Crystal & Symmetry & Case & Theory & Result \\
\hline
wurtzite cadmium(II) selenide & P63mc & N_i center & r²SCAN+rVV10 & d_min(N–Se), q = 0 1.83 Å \\
2H-tungsten(IV) selenide & - & N_i center & DD-RSH-CAM & d_min(N–Se), q = +1 1.84 Å; d_min(N–Se), q = 0 1.84 Å; d_min(N–Se), q = -1 1.86 Å \\